First-principles data

Formula  System  Functional  H–N bond length at the defect [Å]  H···A distance (A = nearest acceptor faced by the defect H, here N) [Å]  net spin magnetic moment [μB]
gallium nitride (GaN)  V<sub>Ga</sub>-H<sub>i</sub>, defect charge -2, Cs point symmetry  r2SCAN  1.034  2.537  0